Calculations on SrYAuS3 [P2_1/m, no. 11] with GW (G0W0@r2SCAN) yield a calculated minimum vertical band gap of 1.036 eV.